Compound & Symmetry & Method & Refractive index n (λ → ∞) & Electronic part of the relative permittivity (ε_el) & n at 589 nm & Static electronic birefringence & Optical birefringence at 589 nm & Direct absorption onset at α = 1 μm⁻¹ [eV] \\
\hline
Na3LaNp2Se6 & C2/m, No. 12 & r2SCAN+rVV10 shifted to the HSE06 gap & 2.48 & 6.17 & 2.96 & 0.337 & 0.819 & 1.93 \\